{"compound": "monoclinic zirconium oxide", "system": "hydrogen–tantalum defect pair (H_{i}–Ta_{Zr}), charge +1, spin 1/2, about C1 symmetry, nucleus: Zr with 7 O at 2.05 to 2.28 Å, 3.43 Å from the atom with the most spin", "method": "PBEsol on HSE06 geometries", "remark": "hardly checked against measurements for such a metal; this charge is never the stable one; the isotropic part lacks core polarization", "⁹¹Zr anisotropic hyperfine coupling constant b (A∥ = a + 2b) [MHz]": -0.36}